Crystal & Space group & Case & experiment & Theory & Work function [eV] \\
\hline
Y3ScAg4 & P4/mmm & (110) surface, ending in Y3ScAg4 over Y3ScAg4 & - & r2SCAN meta-GGA & 3.4 \\
orthorhombic MgZr$_{3}$PdPt$_{2}$In$_{2}$ & Amm2 & (131) slab, terminated by 2 Pt, with 2 Zr beneath & - & r2SCAN meta-GGA & 4.1 \\
LiEu4(CN2)3I3 & P63/mmc & (10-10) surface, ending in Eu over EuN4 & - & r2SCAN meta-GGA & 2.0 \\
orthorhombic Y$_{2}$PtS & Cmcm & (021) slab, YS-terminated, with Pt beneath & - & r2SCAN meta-GGA & 3.5 \\
orthorhombic Ca$_{5}$MgIn$_{6}$ & Immm & (001) slab, Ca-terminated, with CaIn$_{2}$ beneath & - & r2SCAN meta-GGA & 3.3 \\
10H-SiC & P3m1 & (10$\bar{1}$0) slab, terminated by Si$_{2}$C$_{2}$ (out of Si$_{3}$C$_{3}$), with Si$_{4}$C$_{4}$ beneath & SiC (alpha, P63mc): work function = 4.6 eV (300 K) & r2SCAN meta-GGA & 4.7 \\
Fe5Si2B & I4/mcm & (101) surface, ending in Fe over Si & - & r2SCAN meta-GGA & 4.3 \\
orthorhombic Mg$_{5}$Pd$_{6}$Si & Cmmm & (001) slab, terminated by 3 Pd, with Mg$_{2}$Si beneath & - & r2SCAN meta-GGA & 4.5 \\